DFT results

EAM (force field) run on monoclinic AgAuPt3 [Cm, #8], atomic ordering with R3m symmetry finished: relative energy E_rel (reference: Cm ordering) = 9.387 meV/atom
optB88-vdW run on NbMoWPt2Si6 [P1], P1 order with 0% unlike pairs (remark: doubtful: it includes the strain energy of another functional's geometry) finished: relative energy E_rel (reference: Cm ordering) = -3.268 meV/atom
r²SCAN-L run on triclinic GeHgLi2S3Se [P1, #1], P1 configuration, 50% heteroatomic pairs (remark: doubtful: it includes the strain energy of another functional's geometry) finished: relative energy E_rel (reference: Cm ordering) = 9.375 meV/atom
HSE run on SrVSbO6 [P-1], P-1 order with 67% unlike pairs (remark: doubtful: it includes the strain energy of another functional's geometry) finished: relative energy E_rel (reference: Cm ordering) = -3.181 meV/atom
r²SCAN+SOC run on triclinic AsSc4Se3Te [P-1, #2], P-1 configuration, 39% heteroatomic pairs (remark: doubtful: it includes the strain energy of another functional's geometry) finished: relative energy E_rel (reference: Cm ordering) = -10.48 meV/atom
HSEsol run on monoclinic ordered Mg0.5Hg0.5Se [Cm, #8] (remark: doubtful: it includes the strain energy of another functional's geometry) finished: relative energy E_rel (reference: Cm ordering) = 1.600 meV/atom
WC run on orthorhombic AsCu3S3Se [Ama2, #40] (remark: doubtful: it includes the strain energy of another functional's geometry) finished: relative energy E_rel (reference: Cm ordering) = 2.837 meV/atom
r²SCAN+rVV10 run on monoclinic ordered GeSe0.25S0.75 [Pm, #6], Pm configuration, 50% heteroatomic pairs finished: relative energy E_rel (reference: Cm ordering) = -1.727 meV/atom
CAM-B3LYP run on MgCu2In2S5 [Cc] (remark: doubtful: it includes the strain energy of another functional's geometry) finished: relative energy E_rel (reference: Cm ordering) = -1.665 meV/atom
HSE run on triclinic N2SSeTeY4 [P-1, #2], P-1 configuration, 80% heteroatomic pairs finished: relative energy E_rel (reference: Cm ordering) = 1.900 meV/atom
HSE06+D3 run on monoclinic ordered GaSe0.25S0.75 [C2/m, #12], C2/m configuration, 44% heteroatomic pairs finished: relative energy E_rel (reference: Cm ordering) = -1.465 meV/atom
LDA run on Ba2Sr2SnS5 [P1], P1 order with 56% unlike pairs (remark: doubtful: it includes the strain energy of another functional's geometry) finished: relative energy E_rel (reference: Cm ordering) = -6.101 meV/atom
BEEF-vdW run on Cu2CdSnSe3Te [Aem2] (remark: doubtful: it includes the strain energy of another functional's geometry) finished: relative energy E_rel (reference: Cm ordering) = 0.749 meV/atom
HSE12s run on triclinic Ge3NiPdRu2Si [P1, #1], P1 configuration, 50% heteroatomic pairs (remark: doubtful: it includes the strain energy of another functional's geometry) finished: relative energy E_rel (reference: Cm ordering) = -0.485 meV/atom
LDA run on triclinic CaNbO6V [P-1, #2], P-1 configuration, 67% heteroatomic pairs (remark: doubtful: it includes the strain energy of another functional's geometry) finished: relative energy E_rel (reference: Cm ordering) = -6.623 meV/atom
r²SCAN run on monoclinic AuInSe3Zn [Cm, #8], P1 configuration, 57% heteroatomic pairs (remark: doubtful: it includes the strain energy of another functional's geometry) finished: relative energy E_rel (reference: Cm ordering) = -18.67 meV/atom